DFT results

tetragonal AlZn<sub>3</sub> in No. 123, (110)-oriented surface, d<sub>slab</sub> = 11.8 Å by r²SCAN → average DOS within approximately ±0.2 eV of the Fermi level 0.307 states/eV per atom
rhombohedral ZrBi<sub>2</sub>SrO<sub>6</sub> in No. 146 by GGA-PBEsol → average electron effective mass 0.85 m_e
RuIn3 in Pnma, (100) surface, 10.9 Å film by HISS (remark: doubtful: it includes the strain energy of another functional's geometry) → surface formation energy 1.38 J/m²
PtSiS, (100) film, about 9 Å thick by MS-B86bl → E<sub>vac</sub> − E<sub>VBM</sub> 4.80 eV
orthorhombic TaLaCa<sub>2</sub>N<sub>4</sub> in No. 31 by HSE06 → calculated widest band gap in the vicinity of the Fermi level 3.198 eV, calculated E<sub>LUMO</sub> − E<sub>HOMO</sub> 3.198 eV
LiFeW2O8 in C2/c, neutral W vacancy, 48-atom cell by r2SCAN+rVV10 (remark: not the ground state) → total spin moment m<sub>s</sub> of the cell 14 Bohr magnetons, maximum spin magnetic moment on a single atom 3.173 Bohr magnetons
RbK4CuSb2 in R-3m by r²SCAN → hole eff. mass (directional harmonic avg.) 0.939 m_e
triclinic Cu<sub>13</sub>Ni<sub>2</sub> in No. 2, neutral copper antisite on the nickel site, 30-atom supercell by HSE06 → average DOS within approximately ±0.4 eV of the Fermi level 0.246 states/eV per atom
hexagonal Al<sub>2</sub>Pt<sub>3</sub> in No. 194, (0001)-oriented surface, d<sub>slab</sub> = 6.5 Å by GGA-PBEsol → vacuum work function 4.91 eV
Ba4Au2O in I4/mmm by MACE-MPA-0 (machine-learned potential) → V/N 34.9 Å^3/atom
tetragonal In<sub>3</sub>CuPd<sub>12</sub> in No. 123 by rVV10 → average DOS within approximately ±0.4 eV of the Fermi level 0.859 states/eV per atom
orthorhombic ordered Mg<sub>0.5</sub>Hg<sub>0.5</sub>S in No. 26 by SevenNet-0+D3(BJ) (machine-learned potential) → V/N 24.2 Å^3/atom
rhombohedral Sc<sub>3</sub>C in No. 166, neutral scandium vacancy (3-fold site), 36-atom supercell by r²SCAN → average DOS within approximately ±0.4 eV of the Fermi level 1.015 states/eV per atom
VNi2Zn in P4/mmm, (110) surface, 5.4 Å film by r²SCAN → average DOS within approximately ±0.2 eV of the Fermi level 0.789 states/eV per atom
LaPdMnGe2 in I-4m2 by GGA-PBEsol → second-order elastic constant C<sub>13</sub> 83.81 GPa, second-order elastic constant C<sub>33</sub> 158.1 GPa, second-order elastic constant C<sub>44</sub> 59.46 GPa, maximum spin magnetic moment on a single atom 3.361 Bohr magnetons, ν (Hill average) 0.293, polycrystalline longitudinal sound velocity 4.712 km s⁻¹
Cu2SiSSe2 in Cmc21 by MS0 (remark: doubtful: it includes the strain energy of another functional's geometry) → E<sub>form</sub> -0.28 eV/atom